Calculated properties

Task: estimate the r2SCAN meta-GGA result for Sr2Pt3Ga5 (space group Ibam, No. 72).
Answer: ρλ along the worst axis 38.9 ×10⁻¹⁶ Ω m²

Q: What does r2SCAN+rVV10 give for C18H28N2O2 (space group P-1, No. 2)?
A: The magnitude of the N quadrupole coupling constant is 4.85 MHz and the maximum nitrogen nuclear quadrupole resonance (NQR) frequency is 3.71 MHz.